Calculated properties

When Mn2GaGe (P4/mmm) is calculated with r2SCAN, the ΔHf is -0.12 eV per atom.
When rhombohedral CdGaPS (R3m) is calculated with r2SCAN, the ΔHf is -0.63 eV per atom.